crystal  case  theory  remark  result
a-InGaZnO4 (cooling rate 270 K/ps)  Zn atom (neighbours O at 1.89, 1.97 and 1.99 Å; H at 1.66 Å; nearest metal Zn at 2.84 Å; 1.66 Å from the defect) at an O vacancy holding one H (charge +1; as H on metal; the missing O was bonded to 2 In and 2 Zn; nearest metals Zn at 1.8 Å, Zn at 1.8 Å, In at 2.6 Å, In at 2.7 Å and Ga at 2.8 Å)  r2SCAN  not checked against measurements; a learned potential made the glass; without the cell's charged background, about 0.2 eV higher per unit of positive charge; with the core hole its sign may differ  initial-state Zn 1s binding-energy shift (relative to its element's mean in the defect-free film) 0.17 eV; initial-state Zn 1s binding-energy shift (relative to the same atom without the defect) 0.70 eV
hydroxylated α-cristobalite SiO2(101) (single silanols, 4.9 OH/nm²)  C atom (in C4H12NOSi; bonded to 2 H, N and C; one of 2 alike) of the adsorbed product of the step O-SiH2(NEt2)* + N2O → O-SiH(NEt2)(OH)* + N2 (earlier: SiH2(NEt2)2 binds at O-H and loses NEt2 as HNEt2), adsorbate coverage of 0.61 per nm²  HSE06 ΔSCF on r2SCAN+rVV10 geometries  not checked against measurements; the product may have lower forms  core-level C 1s binding-energy shift (relative to C bonded to 2 H, N and C in gaseous SiH2(NEt2)2) -0.20 eV